1. the reaction HCOOH* → CHOH* + O* on Mo(321) precovered with 2.4 (Cp) per nm², 1.67 nm² cell: harmonic transition-state theory on RPBE//rev-vdW-DF2 (remark: the layer has a lower arrangement that the search missed; any barrier to entering the layer is left out) log10(sr) at 300 °C, with sr the reactive sticking coefficient without blocking by the layer -3.1
2. the reaction CH3OH* → CH3* + OH* on Ru(10-15) precovered with 1.8 PhEt per nm², 1.69 nm² cell, PhEt: ethylbenzene: r2SCAN+rVV10//rev-vdW-DF2 (remark: not checked against measurements) ΔE of reaction with adsorbates at infinite separation -1.54 eV
3. α-cristobalite SiO2(101) with 4.9 single silanols per nm², loss peak (mostly the O-H stretch of weakly hydrogen-bonded OH bonded to Si; the higher in wavenumber of 2 such) in the infrared difference spectrum (after less before, reacting groups only, field normal to the surface, 20 cm-1 line width) of the step O-HfI3* + H2S → O-HfI2(SH)* + HI (earlier: HfI4 binds at O-H and loses I as HI), 1.6 nm² cell: r2SCAN+rVV10 (remark: not checked against measurements; the product may have lower forms) IR intensity loss per cell (equivalent single line of the same peak height) 2.3 km/mol
4. InMe3 adsorbed on 4H-SiC(000-1), with one H on each top C atom, coverage 1.02 per nm², intact: rev-vdW-DF2//r2SCAN+rVV10 (remark: not checked against measurements) E_ads (negative for stable adsorption) -0.45 eV
5. monoclinic hafnium dioxide (P2_1/c, No. 14), In replacing Hf paired with Lu replacing Hf, charge -1, spin 1/2, about C1 symmetry, nucleus: O with 3 Hf at 2.05 to 2.15 Å, 2.65 Å from the atom with the most spin: PBEsol on HSE06 geometries (remark: this charge is never the stable one) isotropic hyperfine interaction with the oxygen-17 nucleus -9.52 MHz, electron–nuclear dipolar coupling constant T for ¹⁷O (A∥ = A_iso + 2T) -17.6 MHz, eQV_zz/h at the ¹⁷O nucleus -1.71 MHz, net unpaired spin inside the atomic Voronoi polyhedron 0.113 electrons
6. ordered GeSe0.25S0.75 (P-1, No. 2), I replacing Se, ordered alloy, chemical potentials referenced to the elemental phases: HSE06 (remark: not checked against measurements) formation energy ΔEf with the Fermi level at the center of the bandgap 1.05 eV, most stable charge state with the Fermi level at midgap 1 e, defect formation energy at the valence band maximum (q = +1) 0.23 eV, defect formation energy at the valence band maximum (q = -1) 3.12 eV
7. bare amorphous Al2O3, C atom (in C2H5O; bonded to 3 H and C) of reacted EtOH (split into C2H5O (on Al) and H (on O)), coverage 0.90 per nm²: r2SCAN ΔSCF on r2SCAN+rVV10 geometries (remark: not checked against measurements; one small patch, and a learned potential made the glass; other products may be lower) core-level C 1s binding-energy shift relative to C bonded to 3 H and C in gaseous EtOH -0.79 eV, initial-state part of the C 1s shift (relative to C bonded to 3 H and C in gaseous EtOH) 0.13 eV, final-state (screening) part of the C 1s shift (relative to C bonded to 3 H and C in gaseous EtOH) -0.92 eV
8. monoclinic zirconium oxide, Co replacing Zr, charge +2, spin 5/2, about C1 symmetry, nucleus: Co with 6 O at 1.73 to 2.18 Å, part of the defect and with the most spin: HSE06 (remark: transition-metal guests' couplings missed their lab check; a lower, rearranged state exists; the ground state is unsure; the orbital term is left out, and may be large) smallest-magnitude principal value of the ⁵⁹Co hyperfine tensor -5.22 MHz, ⁵⁹Co HFC principal value Aii of intermediate magnitude -50.6 MHz, largest-magnitude principal value of the ⁵⁹Co hyperfine tensor -102 MHz, cobalt-59 Fermi contact coupling due to core polarisation -132 MHz
9. ordered Hf0.5Zr0.5O2 (Pc, No. 7), Cr replacing Hf, polar orthorhombic phase, Hf and Zr in alternate (001) planes, charge +1, spin 1/2, about C1 symmetry, nucleus: Zr with 7 O at 2.03 to 2.30 Å, 3.33 Å from the atom with the most spin: HSE06 (remark: not checked against measurements; may be spin-contaminated) ⁹¹Zr quadrupole coupling constant CQ -31.6 MHz, quadrupolar asymmetry parameter ηQ 0.73
10. pristine AlN (10-10) facet, B atom (bonded to 3 F, and to N of the surface) of intact adsorbed BF3, adsorbate coverage of 1.08 per nm²: PBEsol ΔSCF on r2SCAN+rVV10 geometries (remark: its lab check passed, but had no case like this; at best metastable, as a reacted form is lower; a bond of the surface opens) B 1s core-level binding energy (CLBE, from the surface's pre-adsorption vacuum level, aligned to one measured peak) 199.14 eV
11. HfO2 + 3.12 at.% Al + 3.12 at.% V (cation basis), orthorhombic Pbca, antipolar, cell and ions relaxed to zero stress, single Hf30AlVO64 SQS cell: HSE06 on r2SCAN+rVV10 geometries (remark: not checked against measurements) highest occupied state relative to that of the ferroelectric Pca2_1 phase (anion alignment) -0.12 eV, anion-aligned conduction band edge, with the polar Pca21 phase's conduction band edge as zero -0.05 eV
12. initially bare hexagonal La2O3(0001), after replacing 5.8 O per nm² by 2 F each, 1.20 nm² cell: HSE06//r2SCAN+rVV10 (remark: a rebuilt layer, which a real surface needn't reach; the slab may be too thin) surface-modification-induced change in vacuum level relative to the electrostatic potential at the slab center -0.34 eV